At the r2SCAN+rVV10 on r2SCAN geometries level, the recoil ejection of Si from the surface of clean Si(100) surface with the p(2×2) buckled-dimer reconstruction (kick 50° from the outward normal at a random open azimuth to the Si atom, which has 3 Si-Si bonds to the surface and is outermost, 1.18 nm² cell at 0 K) (remark: the same calculation in r2SCAN missed its lab check on differences between elements' cohesive energies) shows a single-point removal energy of neutral Si with no geometry optimization of 6.47 eV.